Simulation summary

When WV2TiN4 [No. 25] (+1.6% (001) biaxial strain, out-of-plane dimension fixed) is calculated with WC, the DOS near E_F (about ±0.2 eV) is 0.143 states/eV per atom.